At the LDA level, BaMn2Sb2 in I4/mmm (+3% uniaxial strain along [100]) (remark: not the ground state) shows a net moment of 1.34 μB/atom.